Computed values

## a-SiO<sub>2</sub> (4.1 OH/nm²), band of the Si-O stretch of OH bonded to Si (mixed with the motion of the slab's own bonds; the higher in wavenumber of 2 such; one mode per cell) at the reacting site before the step O-H* + Si2Cl6 → O-Si(SiCl3)Cl2* + HCl (SiCl3 = trichlorosilyl), 1.5 nm² cell
rev-vdW-DF2 results
remark: one small patch, and a learned potential made the glass
mean length of the bonds involved in the stretch: 1.634 angstrom

## a-In–Ga–Zn–O with cation ratio In:Ga:Zn = 1:3:6, O atom (neighbours Ga at 1.90 Å (which has 4 O), Zn at 1.96 Å (3 O), Zn at 2.03 Å (5 O), Zn at 2.07 Å (3 O); 2.93 Å from the defect) at an O vacancy (charge 0; the missing O was bonded to 1 Ga and 3 Zn; nearest metals Ga at 1.6 Å, Zn at 1.6 Å, Zn at 1.9 Å, Zn at 2.5 Å and Zn at 3.3 Å)
r²SCAN ΔSCF results
remark: not checked against measurements; a learned potential made the glass
XPS chemical shift ΔE<sub>b</sub> of the O 1s level relative to its mean in the defect-free film: 0.25 eV

## tetragonal (P42/nmc) ZrO2 with Gd on 12.5% of the cation sites, Ce on 6.25% of the cation sites and compensating vacancies on 3.12% of the O sites, stress-free, one quasi-random Zr26Gd4Ce2O62 cell
r²SCAN+rVV10 results
remark: the tetragonal cell is distorted, and is tetragonal only on average
average dynamical charge of Gd, Born (transverse): 4.06 e
average dynamical charge of Zr, Born (transverse): 5.42 e
average dynamical charge of Ce, Born (transverse): 5.29 e
average dynamical charge of O, Born (transverse): -2.70 e

## conversion of adsorbed AlH(CH<sub>3</sub>)<sub>2</sub>I and adsorbed ScI<sub>2</sub> into adsorbed Al(CH<sub>3</sub>)<sub>2</sub>I and adsorbed ScHI<sub>2</sub> on Al/Sc-terminated Al<sub>3</sub>Sc(111)
rev-vdW-DF2 results
remark: this method puts whole depositions too far uphill
energy change of the surface reaction, each species adsorbed on its own: -0.20 eV

## single Pd atom on suspended single-layer InSe with one V_Se in the top face
rev-vdW-DF2 on r²SCAN+rVV10 geometries results
remark: not checked against measurements
E<sub>b</sub> for penetration through the sheet, from the most stable site: 2.07 eV

## unmodified Cu<sub>2</sub>O (111) surface, ordered monolayer of the thiol C6H5F9S (R-SH → RS* + H*, R = 1H,1H,2H,2H-perfluorohexyl, H* on a surface anion), 3.23 molecules per nm², 1 per cell
BEEF-vdW on rev-vdW-DF2 geometries results
remark: not checked against measurements; a non-stoichiometric surface may be more stable; includes a rearrangement of the surface
energy change per molecule on reaction of the gas with the uncoated surface (negative if energy is released): -1.99 eV

## bare alpha-Al<sub>2</sub>O<sub>3</sub> (0001), surface Al atom (bonded to 3 O, and to C of the adsorbate; 0.3 Å above the adsorbate-free surface's top heavy atom) beside intact adsorbed thiophene, coverage 0.73 per nm²
HSE06 ΔSCF on r²SCAN+rVV10 geometries results
remark: its lab check passed, but had no case like this; its calibration, in a metal, may not carry over
Al 2p3/2 BE (vs. E<sub>vac</sub> of the adsorbate-free surface, one-point calibration to experiment): 78.45 eV

## N on O's site in amorphous In-Ga-Zn oxide (In:Ga:Zn = 1:2:1), mean over 4 sites with 1 In + 2 Ga + 1 Zn around the defect's anion, Fermi level at the conduction band minimum, against ½N2 and ½O2
DFT-HSE06 results
remark: a learned potential made the glass; not checked against measurements, and a related check on crystals missed
E^f (q = -1): 3.48 eV

## N on the Se sublattice in 2D Janus WSSe (2H, free-standing monolayer)
DFT-HSE06 results
remark: not checked against measurements
neutral defect formation energy referenced to N<sub>2</sub> gas and solid Se: 1.45 eV

## polar orthorhombic (Pca21) ZrO2 with Dy on 6.25% of the cation sites and compensating vacancies on 1.56% of the O sites, stress-free, one quasi-random Zr30Dy2O63 cell
r²SCAN+rVV10 results
ε<sub>r</sub>^S (static, mean): 25.3
static dielectric constant along the long a axis at fixed strain: 21.2
clamped static relative permittivity along b: 26.4
static dielectric constant along the polar c axis at fixed strain: 28.3

## rupture of the Si–N linkage upon HF<sub>2</sub>⁻ attack on Si(NH<sub>2</sub>)<sub>2</sub>(OH)–NH<sub>2</sub> (a molecular model of silicon nitride) in aqueous media, 3 further explicit waters, etchant at 1 mol/L, associative path
LC-ωPBE-D3(BJ)/SMD//B3LYP-D4 results
remark: this method missed its lab check
G<sub>rel</sub> of the reactant complex (RC) at 25 °C, with the infinitely separated reactants set to zero: 10.5 kJ/mol
Gibbs free energy of the first transition state (Si-F bond formation) relative to the separated reactants at 25 °C: 35.7 kJ/mol
ΔG(INT1, adduct) at 25 °C relative to separated reactants: -19.7 kJ/mol
relative Gibbs energy of the adduct INT2 (25 °C, separated reactants as zero): -29.7 kJ/mol
relative free energy of TS2 at 25 °C (Si-N cleavage, separated reactants taken as zero): -9.6 kJ/mol
product-complex free energy at 25 °C, referenced to the free reactants: -22.0 kJ/mol

## CH<sub>2</sub>CHCHCCCH<sub>2</sub>* → CH<sub>2</sub>CCCHCHCH* + H* on Al/Ir-terminated IrAl(110)
RPBE//rev-vdW-DF2 results
activation energy from the adsorbed reactant: 0.72 eV
E<sub>TS</sub> relative to the gas-phase reactant: -1.12 eV